Calculated properties

r²SCAN+rVV10 predicts that C8H2O3Br2 in P-1 has a formation energy of -0.27 eV per atom.
r²SCAN+rVV10 gives C24H20FeN10O2 in P-1 a bulk modulus B0 of 17 GPa.
r2SCAN gives Li2ThP2 in P-3m1 an effective mass of holes in the a–b plane of 0.76 m_0 and a hole effective mass along c of 1.2 m_0.
r2SCAN gives Ra2CaPuO6 in C2/m a Pu–O nearest-neighbor distance of 2.07 Å, a Ca–O nearest-neighbor distance of 2.32 Å and a Ra–O nearest-neighbor distance of 2.88 Å.